First-principles data

- hydroxyl-terminated monoclinic HfO2(-111) with 2.3 terminal and 2.3 bridged OH per nm², band of the torsion of OH bonded to Hf (mixed with the Hf-O stretch of OH bonded to Hf; motion of the slab's own bonds; 2 modes per cell) at the reacting site before the step O-H* + MoF6 → O-MoF5* + HF, 1.3 nm² supercell: PBEsol (remark: not checked against measurements; other bonds also changed, which the equation doesn't show; less sure, as it couples to atoms that were held; rough, from few k-points) IR intensity per cell summed over both in-plane directions 270 km/mol
- initially bare TiN(100), after 5.6 exchanges per nm² of N for O, one impact of a neutral 25 eV Ar atom, incident along the normal, on a line that passes 1.02 Å from O at the top and 1.35 Å from Ti 0.2 Å below the top, slab at 0 K: r2SCAN molecular dynamics (remark: one trajectory, not a mean) largest depth attained by Ar along the inward normal from the uppermost host atom (negative above it) -0.29 Å, r_min(projectile–N) over the trajectory 2.93 Å, r_min(projectile–O) over the trajectory 1.76 Å, r_min(projectile–Ti) over the trajectory 1.75 Å, largest kinetic energy acquired by a recoiling Ti atom of the target 4.93 eV, largest kinetic energy acquired by a recoiling N atom of the target 0.77 eV
- amorphous Ga2O3, O atom (bonded to 3 Ga; 2.67 Å from the defect) at interstitial H (charge -1; as H on metal; nearest metals Ga at 1.6 Å, Ga at 1.8 Å, Ga at 2.8 Å, Ga at 2.9 Å and Ga at 3.0 Å): LAK on r2SCAN geometries (remark: such values missed their lab check; a learned potential made the glass; usually not the lowest form at this charge) ¹⁷O quadrupolar coupling constant C_Q 3.22 MHz
- hydrogen-terminated 4H-SiC(0001) with one Si-H bond per top-layer Si atom, etch step (*C)3Si• + HF(g) → (*C)3SiF + H(g) (the dangling bond taking F from HF), 0.98 nm² supercell: rev-vdW-DF2//r2SCAN+rVV10 (remark: r2SCAN+rVV10 missed its lab check on barriers; a lower path may exist; on the hexagonally stacked one of this polytype's two terraces; semilocal DFT tends to lower or remove radicals' barriers) activation barrier relative to the adsorbed reactants 0.88 eV, transition state energy ETS referenced to the free reactants 0.68 eV, transition-state energy relative to the adsorbed products 1.05 eV
- wurtzite AlN [P63mc], Zr on Al's site next to interstitial N, charge -2, Cs symmetry, local vibrational mode: the highest of 3: PBEsol at r2SCAN's lattice harmonic frequency calculated in the 72-atom host supercell with one k-point 1043 cm-1
- zinc-blende-phase Al0.67Sc0.33N alloyed with P on 2.08% of the anion sublattice, stress-free, Al32Sc16PN47 SQS supercell, one configuration: r2SCAN+rVV10 CN_eff(P) 4.0, d_mean(P), bond length 2.271 Å
- amorphous In-Zn oxide (In:Zn = 1:3), O atom (bonded to 1 In and 3 Zn; 3.51 Å from the defect) at an O vacancy with one H 2.4 Å away (charge -1; as H on metal; the missing O was bonded to 1 In and 3 Zn; the metals nearest to the vacant site are In at 1.7 Å, Zn at 1.8 Å, Zn at 2.0 Å, Zn at 2.3 Å and In at 3.3 Å): r²SCAN (remark: not checked against measurements; a learned potential made the glass; it may ionize in a larger cell; metals trap two of the electrons, and in HSE06 such forms are almost never as stable as charge +1; without the cell's charged background, about 0.2 eV higher per unit of positive charge; with the core hole its sign may differ) O 1s binding energy shift in the initial-state approximation, relative to the O mean in the pristine film -0.35 eV, change in the atom's initial-state O 1s binding energy on introducing the defect -0.17 eV
- β-Si3N4(0001) with 6.0 F and 6.0 NH per nm², ligand transfer F* + HBr → Br* + HF, which hands Br to a top Si atom (originally bonded to 3 N and 1 F), 1.50 nm² cell: r2SCAN+rVV10 (remark: this method missed its lab check on barriers) activation barrier relative to the adsorbed state 2.11 eV, apparent activation barrier relative to the separated reactants 1.86 eV, ETS − E_products(ads) 1.41 eV, overall activation barrier including product desorption (maximum energy increase from any state to a subsequent one) 2.11 eV
- one Mo atom on free-standing monolayer 1H-WS2 with a vacancy of one W and all its six S neighbours: r2SCAN+rVV10 (remark: not checked against measurements; the empty opening is metastable; assumes that the spin changes freely; leaving the opening costs more) out-of-plane migration barrier through the layer, starting at the deepest site 0.41 eV
- reactant complex of the protolysis reaction Zr(N(CH3)2)4 + N2H4 → Zr(N(CH3)2)3(NH2NH) + HN(CH3)2 in the gas phase, singlet spin state: ωB97X-D3(BJ) scissile Zr–N bond distance 2.08 Å, MBO(Zr–N) for the bond broken during the reaction 0.82, scissile H–N bond distance 1.02 Å, MBO(H–N) for the bond broken during the reaction 0.98, Zr-N bond distance (bond that forms during the reaction) 2.55 Å, Mayer bond order for the zirconium–nitrogen bond established in the course of the reaction 0.32
- the aqueous cleavage of the Si-O bond of Si(OH)2F-OH by H2F3⁻, 3 further explicit waters, etchant at 1 mol/L, associative path: ωB97M-V/C-PCM//B3LYP-D4 (remark: this method missed its lab check) maximum Gibbs energy rise from the reactants or any minimum to a later transition state at 25 °C 33.1 kJ/mol, log10 k (Eyring, per bond, k in s⁻¹, 25 °C, 1 M etchant) 7.0
- aqueous reaction [CeF5(H2O)2]⁻ → [CeF5(OH)]²⁻ + H2O + H⁺: ωB97M-V/SMD//B3LYP-D4 with 12 explicit outer waters (remark: this method missed its lab check; the method's mean absolute error on like measurements is 1.6 log units) dissociation constant (pKa, 25 °C) 9.1, standard Gibbs energy of reaction (ΔrG°) at 25 °C 51.7 kJ/mol
- grain boundary diffusion of S in bcc Mo along the Σ5(310)[001] symmetric tilt boundary: PBEsol (remark: the same calculation in r2SCAN missed its lab check) substitutional sulfur energy relative to the most stable sulfur state there 0.58 eV, energy penalty for S as an interstitial or interstitialcy relative to its most stable state there 0.00 eV
- amorphous ternary oxide containing gallium and zinc in a mole ratio of 5 to 1, O atom (neighbours Ga at 1.87 Å (which has 4 O), Ga at 1.87 Å (4 O), Zn at 1.97 Å (4 O); 2.53 Å from the defect) at an O vacancy (charge 0; the missing O was bonded to 2 Ga and 1 Zn; nearest metals Ga at 1.4 Å, Ga at 1.6 Å, Zn at 2.3 Å, Ga at 2.8 Å and Ga at 3.2 Å), broadening = 1 eV, energy calibrated to expt. ZnO peak: LAK with a full core hole on r2SCAN geometries (remark: such values missed their lab check; a learned potential made the glass) O K-edge XANES onset energy at σ = 0.25 Mb 532.93 eV, E_centroid (O K-edge XAS, 528–548 eV) 538.50 eV, 1st peak energy in O K-XANES (of 2 peaks) 534.8 eV, photon energy of O K-edge absorption peak 2 of 2 545.9 eV
- near-interface O_As in an Al2O3/In0.5Ga0.5As(001) stack with an As-terminated In0.5Ga0.5As surface, IF 1, upper As-terminated (001) In0.5Ga0.5As face against Al2O3, depth 4.4 Å in In0.5Ga0.5As, NN: 2 Ga, 2 In: HISS (remark: one site in one model; includes a wider rearrangement of the stack; the same calculation in HSE06 missed its lab check) effective electron correlation energy, U_eff, of the defect in charge state 0 -0.39 eV
- amorphous Al2O3 with 7.2 OH groups/nm², W atom (in F5W; bonded to 5 F, and to O of the surface) of the adsorbed product of the step O-H* + WF6 → O-WF5* + HF, surface concentration Γ = 0.90 nm⁻²: r2SCAN ΔSCF on r2SCAN+rVV10 geometries (remark: not checked against measurements; one small patch, and a learned potential made the glass; the surface is metastable, as it has a lower form; the product may have lower forms; less sure for a transition metal in a compound) initial-state contribution to the W 4f7/2 core-level shift relative to W bonded to 6 F in gas-phase WF6 -1.85 eV